Q: What does DFT-r2SCAN give for TaNb$_3$C$_4$ (Cmmm)?
A: The perceptual lightness L* is 72, the a* (CIELAB colour) is 3, the CIELAB b* (+ yellow, − blue) is 15 and the CIELAB chroma C* is 15.

Q: What does DFT-r2SCAN give for Sc$_4$GeC$_2$S (P$\bar{6}$m2)?
A: The perceptual lightness L* is 73, the a* (CIELAB colour) is -2, the CIELAB b* (+ yellow, − blue) is 8 and the CIELAB chroma C* is 8.

Q: What does DFT-r2SCAN give for nickel arsenide (NiAs) (P$\bar{6}$m2)?
A: The perceptual lightness L* is 80, the a* (CIELAB colour) is -1, the CIELAB b* (+ yellow, − blue) is 15 and the CIELAB chroma C* is 15.

Task: estimate the DFT-r2SCAN result for TiPd$_2$Au$_6$ (C2/m).
Answer: perceptual lightness L* 87, a* (CIELAB colour) -3, CIELAB b* (+ yellow, − blue) 4 and CIELAB chroma C* 5

Task: estimate the DFT-r2SCAN result for MgAuGa (Pnma).
Answer: perceptual lightness L* 80, a* (CIELAB colour) 2, CIELAB b* (+ yellow, − blue) -4 and CIELAB chroma C* 5

Task: estimate the DFT-r2SCAN result for YPt$_2$GeSi (P4/nmm).
Answer: perceptual lightness L* 70, a* (CIELAB colour) 2, CIELAB b* (+ yellow, − blue) 3 and CIELAB chroma C* 4

Q: What does DFT-r2SCAN give for Y2Pd4AlSn (P-3m1)?
A: The perceptual lightness L* is 70, the a* (CIELAB colour) is 23, the CIELAB b* (+ yellow, − blue) is 11 and the CIELAB chroma C* is 26.

Q: What does DFT-r2SCAN give for Mg$_{12}$RhCu$_6$ (Im$\bar{3}$)?
A: The perceptual lightness L* is 91, the a* (CIELAB colour) is 0.00, the CIELAB b* (+ yellow, − blue) is 2 and the CIELAB chroma C* is 2.

Q: What does DFT-r2SCAN give for Ti$_2$Zn$_2$C (R$\bar{3}$m)?
A: The perceptual lightness L* is 83, the a* (CIELAB colour) is 0.00, the CIELAB b* (+ yellow, − blue) is 7 and the CIELAB chroma C* is 7.

Q: What does DFT-r2SCAN give for K$_2$URuO$_6$ (Fm$\bar{3}$m)?
A: The perceptual lightness L* is 55, the a* (CIELAB colour) is -10, the CIELAB b* (+ yellow, − blue) is -5 and the CIELAB chroma C* is 11.

Q: What does DFT-r2SCAN give for DyPtAl (Pnma)?
A: The perceptual lightness L* is 77, the a* (CIELAB colour) is 5, the CIELAB b* (+ yellow, − blue) is 1 and the CIELAB chroma C* is 5.

Q: What does DFT-r2SCAN give for Y$_8$C$_3$NSe$_4$ (R$\bar{3}$m)?
A: The perceptual lightness L* is 62, the a* (CIELAB colour) is -1, the CIELAB b* (+ yellow, − blue) is 2 and the CIELAB chroma C* is 3.

Q: What does DFT-r2SCAN give for Zr4CoPd (P4/mcc)?
A: The perceptual lightness L* is 81, the a* (CIELAB colour) is 2, the CIELAB b* (+ yellow, − blue) is 4 and the CIELAB chroma C* is 5.

Q: What does DFT-r2SCAN give for Ca$_2$Ni$_3$PdP$_4$ (P$\bar{4}$m2)?
A: The perceptual lightness L* is 78, the a* (CIELAB colour) is 0.00, the CIELAB b* (+ yellow, − blue) is 18 and the CIELAB chroma C* is 18.

Task: estimate the DFT-r2SCAN result for SrAu2Zn3 (C2/m).
Answer: perceptual lightness L* 87, a* (CIELAB colour) 1, CIELAB b* (+ yellow, − blue) -1 and CIELAB chroma C* 1

Task: estimate the DFT-r2SCAN result for La$_3$Zn$_4$Ge$_4$ (C2/m).
Answer: perceptual lightness L* 76, a* (CIELAB colour) 0.00, CIELAB b* (+ yellow, − blue) -1 and CIELAB chroma C* 1

Task: estimate the r2SCAN+rVV10 result for Na$_3$PoS$_2$ (Ibam).
Answer: perceptual lightness L* 60, a* (CIELAB colour) -7, CIELAB b* (+ yellow, − blue) 4 and CIELAB chroma C* 8

Q: What does DFT-r2SCAN give for hexagonal erbium trihydride?
A: The perceptual lightness L* is 58, the a* (CIELAB colour) is 1, the CIELAB b* (+ yellow, − blue) is -4 and the CIELAB chroma C* is 4.

Q: What does DFT-r2SCAN give for vanadium (V) (Pmma)?
A: The perceptual lightness L* is 81, the a* (CIELAB colour) is -1, the CIELAB b* (+ yellow, − blue) is 0.00 and the CIELAB chroma C* is 1.

Q: What does r2SCAN+rVV10 give for CuAuGa2Te4 (I-42m)?
A: The perceptual lightness L* is 63, the a* (CIELAB colour) is 1, the CIELAB b* (+ yellow, − blue) is -4 and the CIELAB chroma C* is 4.

Task: estimate the DFT-r2SCAN result for Y$_2$CoIr (Fm$\bar{3}$m).
Answer: perceptual lightness L* 77, a* (CIELAB colour) 4, CIELAB b* (+ yellow, − blue) 5 and CIELAB chroma C* 6

Task: estimate the r2SCAN+rVV10 result for Ba$_2$Y$_3$Se$_6$ (C2/m).
Answer: perceptual lightness L* 46, a* (CIELAB colour) 0.00, CIELAB b* (+ yellow, − blue) -9 and CIELAB chroma C* 9

Q: What does DFT-r2SCAN give for Pd$_6$Sb$_2$P (P$\bar{6}$2m)?
A: The perceptual lightness L* is 79, the a* (CIELAB colour) is 1, the CIELAB b* (+ yellow, − blue) is 6 and the CIELAB chroma C* is 6.

Q: What does DFT-r2SCAN give for ZrTi$_2$PtN (P4/mmm)?
A: The perceptual lightness L* is 75, the a* (CIELAB colour) is 0.00, the CIELAB b* (+ yellow, − blue) is 0.00 and the CIELAB chroma C* is 1.

Q: What does DFT-r2SCAN give for LaMgGa$_4$ (P6/mmm)?
A: The perceptual lightness L* is 84, the a* (CIELAB colour) is 3, the CIELAB b* (+ yellow, − blue) is 4 and the CIELAB chroma C* is 5.

Task: estimate the DFT-r2SCAN result for Sr3Ni2Ge4 (C2/m).
Answer: perceptual lightness L* 71, a* (CIELAB colour) 5, CIELAB b* (+ yellow, − blue) 6 and CIELAB chroma C* 7

Q: What does DFT-r2SCAN give for ZnAl$_8$ (I4/mmm)?
A: The perceptual lightness L* is 95, the a* (CIELAB colour) is -2, the CIELAB b* (+ yellow, − blue) is -1 and the CIELAB chroma C* is 2.

Q: What does DFT-r2SCAN give for Ti4MnPd (P4/mmm)?
A: The perceptual lightness L* is 79, the a* (CIELAB colour) is 0.00, the CIELAB b* (+ yellow, − blue) is 5 and the CIELAB chroma C* is 5.

Task: estimate the r2SCAN+rVV10 result for Y$_2$ZrTe$_4$ (C2/m).
Answer: perceptual lightness L* 62, a* (CIELAB colour) 3, CIELAB b* (+ yellow, − blue) -3 and CIELAB chroma C* 4

Task: estimate the DFT-r2SCAN result for Ba$_2$Au$_6$SnSi (R$\bar{3}$m).
Answer: perceptual lightness L* 81, a* (CIELAB colour) -1, CIELAB b* (+ yellow, − blue) 5 and CIELAB chroma C* 5

Q: What does DFT-r2SCAN give for Y$_2$Pt$_4$Ge$_3$Si (P$\bar{4}$m2)?
A: The perceptual lightness L* is 73, the a* (CIELAB colour) is 2, the CIELAB b* (+ yellow, − blue) is 9 and the CIELAB chroma C* is 9.

Task: estimate the DFT-r2SCAN result for La$_2$Pt$_5$Cu$_5$ (Pmmm).
Answer: perceptual lightness L* 82, a* (CIELAB colour) -1, CIELAB b* (+ yellow, − blue) 4 and CIELAB chroma C* 4